Calculated properties

orthorhombic MgSiN2 [#33], Ir_Mg center, substituted fraction x = 1/8 by DFT-LDA -> computed energy of the lowest unoccupied state relative to the highest occupied state 0.209 eV
Ga3BP4 [#115], Si_Ga center (site 2 of 2), substituted fraction x = 1/12 by HSE -> computed largest spacing between adjacent energy levels near the Fermi level 1.409 eV, computed energy of the lowest unoccupied state relative to the highest occupied state 0.000 eV
Ba2CuN2 [I4/mmm], (100) surface, 4.0 Å film by TASK -> electron work function 0.58 eV
PrCrO4 [#141], (110) face, film thickness 5.1 Å by GGA-PBEsol -> ⟨dNN⟩ 1.796 Å, film thickness (nucleus to nucleus) 4.461 Å, minimum distance between any two atoms 1.671 Å
MnAu2Zn, thin (110)-oriented layer, thickness ≈ 9 Å, Pt substituted for the outermost Au by GGA-PBEsol -> electronic density of states near the Fermi level (within about 0.2 eV) 0.478 states/eV per atom, spin polarisation of the electronic states near the Fermi level -20.86 %, maximum local spin moment 4.137 μB
Ta2TiSiC4 [#156], W_Ta center (site 1 of 2), substituted fraction x = 1/8 by GGA-PBEsol -> substitution energy 1.07 eV
Ga3AlNP3 [#25], In_Al center, substituted fraction x = 1/4 by GGA-PBEsol -> substitution energy 1.06 eV
Gd2S3-type Y2O3 [Pnma], (001) surface, 12.8 Å film by r2SCAN+rVV10 -> surface energy per unit area 2.27 J m-2; vs experiment: Y2O3 (cubic, Ia-3): mean surface energy = 1.66 J/m² (surface enthalpy)